Simulation summary

| Crystal | Case | Functional | Remark | Minimum Si–Ni bond length [angstrom] | Longest Si–Ni bond length [angstrom] | Length of the Si–Si bond [angstrom] | Si–O(ads) bond length [angstrom] |
|---|---|---|---|---|---|---|---|
| bare NiSi(010), in the setting Pnma, whose b is the shortest axis | surface Si atom (bonded to 4 Ni and Si, and to O of the adsorbate; 0.1 Å above the adsorbate-free surface's top heavy atom; one of 2 alike) beside intact adsorbed SO2, coverage 0.89 per nm² | r2SCAN+rVV10 | the thin slab distorts; the surface is metastable, as it has a lower form | 2.27 | 2.43 | 2.49 | 1.72 |